Calculated properties

According to r2SCAN on HSE06 geometries, a Rh interstitial defect in 4H-SiC (space group P6$_{3}$mc, No. 186) (4H polytype, charge 0, spin 1/2, about C1 symmetry, nucleus: Si with 3 C at 1.84 to 1.99 Å and 1 Rh at 2.14 Å, 2.66 Å from the atom with the most spin) has a net spin on the atom (in its Voronoi cell) of 0.025 electrons.
According to DD-PBE0 on HSE06 geometries, a pair made of a Cu interstitial defect and N at the O position in monoclinic HfO$_{2}$ (space group P2$_{1}$/c, No. 14) (charge -1, spin 1/2, on the O site with 4 Hf at a mean 2.20 Å, about C1 symmetry, nucleus: Hf with 7 O at 2.09 to 2.24 Å and 1 Cu at 2.72 Å, 2.72 Å from the atom with the most spin) (remark: this charge is never the stable one) has a net spin on the atom (in its Voronoi cell) of 0.106 electrons.
At the DD-PBE0 on HSE06 geometries level, a pair made of Mn at the Ga position and Cd at the Ga position in GaN (charge -1, spin 2, about Cs symmetry, nucleus: Ga with 4 N at 1.95 Å, 3.18 Å from the atom with the most spin, mean of 2 alike) shows a net spin on the atom (in its Voronoi cell) of 0.005 electrons.
At the HSE level, Zn at the Si position in zinc-blende Si$_{0.5}$Ge$_{0.5}$ (an ordered alloy, charge 0, spin 1, about C3v symmetry, nucleus: Ge with 3 Si at 2.37 to 2.40 Å and 1 Zn at 2.46 Å, with the most spin, mean of 3 alike) (remark: probably depends on the cell's size) shows a net spin on the atom (in its Voronoi cell) of 0.167 electrons, a net s spin on the atom (in its PAW sphere) of 0.009 electrons, a net p spin on the atom (in its PAW sphere) of 0.098 electrons and a net d spin on the atom (in its PAW sphere) of 0.003 electrons.
At the r2SCAN on HSE06 geometries level, a pair made of S at the As position and N at the As position in GaAs (charge 0, spin 1/2, about Cs symmetry, nucleus: Ga with 1 S at 2.42 Å and 3 As at 2.44 to 2.45 Å, 4.46 Å from the atom with the most spin) (remark: this charge is never the stable one; probably depends on the cell's size) shows a net spin on the atom (in its Voronoi cell) of 0.028 electrons.
According to DD-PBE0 on HSE06 geometries, Co at the Ti position in anatase TiO$_{2}$ (space group I4$_{1}$/amd, No. 141) (charge -1, spin 2, about Cs symmetry, nucleus: Ti with 6 O at 1.92 to 1.99 Å, 3.7 Å from the atom with the most spin) has a net spin on the atom (in its Voronoi cell) of 0.023 electrons.
According to r2SCAN on HSE06 geometries, S on Ge's site next to a vacancy of Ge in diamond-cubic Ge (space group Fd-3m) (at the measured lattice, charge +1, spin 1/2, about Cs symmetry, nucleus: Ge with 3 Ge at 2.47 to 2.54 Å, 3.52 Å from the atom with the most spin, mean of 2 alike) (remark: probably depends on the cell's size; sensitive to the k-mesh) has a net spin on the atom (in its Voronoi cell) of 0.045 electrons.
According to DD-PBE0 on HSE06 geometries, a pair made of a Na interstitial defect and Pt on a lattice site in Si (charge 0, spin 1/2, about C1 symmetry, nucleus: Pt with 4 Si at 2.32 to 2.38 Å and 1 Na at 2.67 Å, part of the defect and with the most spin) (remark: the ground state is unsure) has a net spin on the atom (in its Voronoi cell) of 0.193 electrons.
At the r2SCAN on HSE06 geometries level, a pair made of Sr at the Hf position and Sr at the Hf position in ordered Hf$_{0.5}$Zr$_{0.5}$O$_{2}$ (space group Pc, No. 7) (polar orthorhombic phase, Hf and Zr in alternate (001) planes, charge -1, spin 1/2, about C1 symmetry, nucleus: Zr with 7 O at 2.03 to 2.38 Å, 2.11 Å from the atom with the most spin) (remark: this charge is never the stable one) shows a net spin on the atom (in its Voronoi cell) of -0.012 electrons.
According to PBEsol on HSE06 geometries, a pair made of an O vacancy defect and Si at the Y position in C-type Y$_{2}$O$_{3}$ (charge +2, spin 1/2, on the Y site with 6 O at a mean 2.28 Å, about C1 symmetry, nucleus: Y with 5 O at 2.20 to 2.51 Å, 4.01 Å from the atom with the most spin) has a net spin on the atom (in its Voronoi cell) of 0.179 electrons.
At the DD-PBE0 on HSE06 geometries level, a pair made of N at the O position and N at the O position in hexagonal La$_{2}$O$_{3}$ (space group P-3m1, No. 164) (charge +2, spin 1, on the O site with 6 La at a mean 2.73 Å and the O site with 4 La at a mean 2.39 Å, about Cs symmetry, nucleus: La with 6 O at 2.31 to 2.86 Å and 1 N at 2.70 Å, 2.7 Å from the atom with the most spin, mean of 2 alike) shows a net spin on the atom (in its Voronoi cell) of 0.034 electrons.
At the DD-PBE0 on HSE06 geometries level, a pair made of N at the O position and N at the O position in rutile SnO$_{2}$ (charge +1, spin 1/2, about C1 symmetry, nucleus: Sn with 5 O at 2.03 to 2.08 Å and 1 N at 2.13 Å, 2.13 Å from the atom with the most spin) (remark: this charge is never the stable one) shows a net spin on the atom (in its Voronoi cell) of -0.005 electrons.
At the PBEsol on HSE06 geometries level, P on Si's site next to P on Si's site in ZrSiO4 (space group I41/amd) (charge +1, spin 1/2, about Cs symmetry, nucleus: P with 4 O at 1.52 to 1.55 Å, part of the defect, 3.7 Å from the atom with the most spin) (remark: this charge is never the stable one) shows a net spin on the atom (in its Voronoi cell) of 0.012 electrons.
According to r2SCAN on HSE06 geometries, a pair made of a Ga vacancy defect and Si at the Ga position in GaP (charge 0, spin 1, about Cs symmetry, nucleus: Si with 4 P at 2.23 to 2.30 Å, part of the defect, 4.55 Å from the atom with the most spin) has a net spin on the atom (in its Voronoi cell) of -0.001 electrons.
According to r2SCAN on HSE06 geometries, S at the O position in monoclinic ZrO$_{2}$ (space group P2$_{1}$/c, No. 14) (charge +1, spin 1/2, on the O site with 3 Zr at a mean 2.09 Å, about C1 symmetry, nucleus: Zr with 6 O at 2.06 to 2.27 Å and 1 S at 2.45 Å, 2.45 Å from the atom with the most spin) (remark: this charge is never the stable one) has a net spin on the atom (in its Voronoi cell) of 0.013 electrons.
At the r2SCAN on HSE06 geometries level, vanadium at the Hf position in HfSiO$_{4}$ (space group I4$_{1}$/amd, No. 141) (charge 0, spin 1/2, about D2d symmetry, nucleus: O with 1 Si at 1.63 Å, 1 V at 2.05 Å and 1 Hf at 2.27 Å, 2.05 Å from the atom with the most spin, mean of 4 alike) shows a net spin on the atom (in its Voronoi cell) of 0.013 electrons.
According to PBEsol on HSE06 geometries, a pair made of a H interstitial defect and N at the P position in InP (charge 0, spin 1/2, about C3v symmetry, nucleus: P with 4 In at 2.56 to 2.59 Å, 4.92 Å from the atom with the most spin, mean of 6 alike) has a net spin on the atom (in its Voronoi cell) of 0.008 electrons.
At the r2SCAN on HSE06 geometries level, a pair made of Mg at the Al position and C at the N position in AlN (charge 0, spin 1, about Cs symmetry, nucleus: N with 4 Al at 1.88 to 1.90 Å, 2.97 Å from the atom with the most spin, mean of 2 alike) (remark: the ground state is unsure) shows a net spin on the atom (in its Voronoi cell) of 0.067 electrons.
According to HSE, Mg on Si's site next to Ti on Si's site in β-Si3N4 (space group P63/m) (charge -1, spin 1/2, about C1 symmetry, nucleus: Si with 4 N at 1.73 to 1.74 Å, 3.33 Å from the atom with the most spin) has a net spin on the atom (in its Voronoi cell) of 0.000 electrons and a net d spin on the atom (in its PAW sphere) of 0.001 electrons.